DFT results

We ran DFT-r2SCAN on w-ZnO:Mg with Mg at 16.7% of cation sites (zero stress, one Zn40Mg8O48 special quasirandom structure (SQS), single-domain) (remark: the same calculation in r2SCAN+rVV10 missed its lab check) and found that its piezoelectric coefficient d33 is 12.6 pm/V, its piezoelectric coefficient d31 is -6.0 pm/V, its piezoelectric coefficient d15 is -11.9 pm/V and its effective d33,f of a film clamped by its substrate, along c is 6.28 pm/V. We ran DFT-PBEsol on polar orthorhombic Hf0.5Zr0.5O2 (space group Pca2_1) with 3.12% of the cations replaced by La and 3.12% by Ta (zero stress, single Hf15Zr15LaTaO64 SQS, single domain, axis 1 ∥ long axis, axis 3 ∥ P (fluorite reference)) (remark: not checked against measurements) and found that its piezoelectric coefficient d33 is -2.6 pm/V, its piezoelectric coefficient d31 is -3.3 pm/V, its piezoelectric coefficient d32 is -2.1 pm/V, its piezoelectric coefficient d15 is -3.1 pm/V, its piezoelectric coefficient d24 is 9.0 pm/V and its effective d33,f of a film clamped by its substrate, along c is -4.31 pm/V. We ran DFT-HSE06 on wurtzite GaN with Sc on 50% of the cation sites (stress-free, one quasi-random Ga24Sc24N48 cell, single domain) (remark: the same calculation in r2SCAN+rVV10 missed its lab check) and found that its piezoelectric coefficient d33 is 35.2 pm/V, its piezoelectric coefficient d31 is -12.2 pm/V, its piezoelectric coefficient d15 is -2.1 pm/V and its effective d33,f of a film clamped by its substrate, along c is 15.57 pm/V. We ran DFT-PBEsol on (Zn, Ge)-codoped w-GaN with Zn on 8.33% and Ge on 8.33% of cation sites (zero stress, one Ga40Zn4Ge4N48 special quasirandom structure (SQS), single-domain) (remark: the same calculation in r2SCAN+rVV10 missed its lab check) and found that its piezoelectric coefficient d33 is 2.7 pm/V, its piezoelectric coefficient d31 is -1.5 pm/V, its piezoelectric coefficient d15 is -3.2 pm/V and its effective d33,f of a film clamped by its substrate, along c is 1.96 pm/V. When polar orthorhombic (space group No. 29) ZrO2 co-substituted with La (6.25% of cation sites) and Ce (3.12% of cation sites) plus compensating O-site vacancies (1.56% of O sites) (zero stress, single Zr29La2CeO63 SQS, single domain, axis 1 ∥ long axis, axis 3 ∥ P (fluorite reference)) is calculated with DFT-PBEsol (remark: not checked against measurements), the piezoelectric coefficient d33 is -3.0 pm/V, the piezoelectric coefficient d31 is -0.9 pm/V, the piezoelectric coefficient d32 is -3.3 pm/V, the piezoelectric coefficient d15 is -2.7 pm/V, the piezoelectric coefficient d24 is 10.6 pm/V and the effective d33,f of a film clamped by its substrate, along c is -4.41 pm/V. We ran DFT-r2SCAN on polar orthorhombic HfO2 (space group Pca2_1) with 3.12% of the cations replaced by Al and 3.12% by Ta (zero stress, single Hf30AlTaO64 SQS, single domain, axis 1 ∥ long axis, axis 3 ∥ P (fluorite reference)) (remark: not checked against measurements) and found that its piezoelectric coefficient d33 is -1.6 pm/V, its piezoelectric coefficient d31 is -5.5 pm/V, its piezoelectric coefficient d32 is -1.6 pm/V, its piezoelectric coefficient d15 is -4.6 pm/V, its piezoelectric coefficient d24 is 7.0 pm/V and its effective d33,f of a film clamped by its substrate, along c is -3.43 pm/V. We ran DFT-PBEsol on polar orthorhombic (Pca21) HfO2 with Al on 6.25% of the cation sites, compensating vacancies on 1.56% of the O sites and uncompensated vacancies on 3.12% of the O sites (stress-free, one quasi-random Hf30Al2O61 cell, single domain, axis 1 the long one and 3 along the polarization as counted from fluorite) (remark: not checked against measurements) and found that its piezoelectric coefficient d33 is -1.9 pm/V, its piezoelectric coefficient d31 is -1.8 pm/V, its piezoelectric coefficient d32 is -1.5 pm/V, its piezoelectric coefficient d15 is -2.1 pm/V, its piezoelectric coefficient d24 is 11.0 pm/V and its effective d33,f of a film clamped by its substrate, along c is -3.04 pm/V. We ran DFT (LDA) on (Zn, Ge)-codoped w-GaN with Zn on 4.17% and Ge on 4.17% of cation sites (zero stress, one Ga44Zn2Ge2N48 special quasirandom structure (SQS), single-domain) (remark: the same calculation in r2SCAN+rVV10 missed its lab check) and found that its piezoelectric coefficient d33 is 2.7 pm/V, its piezoelectric coefficient d31 is -1.5 pm/V, its piezoelectric coefficient d15 is -3.4 pm/V and its effective d33,f of a film clamped by its substrate, along c is 1.99 pm/V. We ran DFT-PBEsol on polar orthorhombic (Pca21) ZrO2 with Y on 6.25% of the cation sites and compensating vacancies on 1.56% of the O sites (stress-free, one quasi-random Zr30Y2O63 cell, single domain, axis 1 the long one and 3 along the polarization as counted from fluorite) (remark: not checked against measurements) and found that its piezoelectric coefficient d33 is -2.4 pm/V, its piezoelectric coefficient d31 is -1.1 pm/V, its piezoelectric coefficient d32 is -3.3 pm/V, its piezoelectric coefficient d15 is -2.5 pm/V, its piezoelectric coefficient d24 is 9.9 pm/V and its effective d33,f of a film clamped by its substrate, along c is -3.90 pm/V. When polar orthorhombic (space group No. 29) HfO2 co-substituted with Gd (6.25% of cation sites) and Sc (6.25% of cation sites) plus compensating O-site vacancies (3.12% of O sites) (zero stress, single Hf28Gd2Sc2O62 SQS, single domain, axis 1 ∥ long axis, axis 3 ∥ P (fluorite reference)) is calculated with r2SCAN+rVV10 (remark: not checked against measurements), the piezoelectric coefficient d33 is -1.9 pm/V, the piezoelectric coefficient d31 is -1.1 pm/V, the piezoelectric coefficient d32 is -2.3 pm/V, the piezoelectric coefficient d15 is -0.9 pm/V, the piezoelectric coefficient d24 is 7.1 pm/V and the effective d33,f of a film clamped by its substrate, along c is -3.00 pm/V. When polar o-HfO2 with 3.12% of the cations replaced by Pb and 1.56% of the O sites left vacant as compensation (zero stress, single Hf31PbO63 SQS, single domain, axis 1 ∥ long axis, axis 3 ∥ P (fluorite reference)) is calculated with DFT-PBEsol (remark: not checked against measurements), the piezoelectric coefficient d33 is -1.8 pm/V, the piezoelectric coefficient d31 is -2.7 pm/V, the piezoelectric coefficient d32 is -2.5 pm/V, the piezoelectric coefficient d15 is -2.6 pm/V, the piezoelectric coefficient d24 is 7.4 pm/V and the effective d33,f of a film clamped by its substrate, along c is -3.47 pm/V. We ran DFT-r2SCAN on polar orthorhombic (Pca21) ZrO2 with Sr on 6.25% of the cation sites and compensating vacancies on 3.12% of the O sites, with the dopants filling adjacent cation planes in turn, normal to the polar phase's b axis (σ = 0, Zr30Sr2O62 simulation cell, monodomain, direction 1 = longest axis, direction 3 = +P defined from the fluorite structure) (remark: not checked against measurements) and found that its piezoelectric coefficient d33 is -1.1 pm/V, its piezoelectric coefficient d31 is -4.3 pm/V, its piezoelectric coefficient d32 is -3.1 pm/V, its piezoelectric coefficient d15 is -9.5 pm/V, its piezoelectric coefficient d24 is 6.2 pm/V and its effective d33,f of a film clamped by its substrate, along c is -3.24 pm/V. When w-Al0.83Sc0.17N:Y with Y at 2.08% of cation sites (zero stress, one Al39Sc8YN48 special quasirandom structure (SQS), single-domain) is calculated with DFT-PBEsol (remark: the same calculation in r2SCAN+rVV10 missed its lab check), the piezoelectric coefficient d33 is 12.9 pm/V, the piezoelectric coefficient d31 is -5.0 pm/V, the piezoelectric coefficient d15 is -3.4 pm/V and the effective d33,f of a film clamped by its substrate, along c is 8.01 pm/V. When wurtzite GaN with Be on 6.25% of the cation sites and compensating vacancies on 2.08% of the N sites (stress-free, one quasi-random Ga45Be3N47 cell, single domain) is calculated with r2SCAN+rVV10 (remark: this method missed its lab check), the piezoelectric coefficient d33 is 2.8 pm/V, the piezoelectric coefficient d31 is -1.4 pm/V, the piezoelectric coefficient d15 is -3.1 pm/V and the effective d33,f of a film clamped by its substrate, along c is 2.07 pm/V. We ran DFT (LDA) on w-GaN:Nd with Nd at 8.33% of cation sites (zero stress, one Ga44Nd4N48 special quasirandom structure (SQS), single-domain) (remark: the same calculation in r2SCAN+rVV10 missed its lab check) and found that its piezoelectric coefficient d33 is 4.5 pm/V, its piezoelectric coefficient d31 is -2.3 pm/V, its piezoelectric coefficient d15 is -4.2 pm/V and its effective d33,f of a film clamped by its substrate, along c is 3.06 pm/V. We ran DFT (LDA) on wurtzite Zn0.67Mg0.33O with Sr on 8.33% of the cation sites (stress-free, one quasi-random Zn28Mg16Sr4O48 cell, single domain) (remark: the same calculation in r2SCAN+rVV10 missed its lab check) and found that its piezoelectric coefficient d33 is 19.7 pm/V, its piezoelectric coefficient d31 is -8.7 pm/V, its piezoelectric coefficient d15 is -13.6 pm/V and its effective d33,f of a film clamped by its substrate, along c is 9.23 pm/V.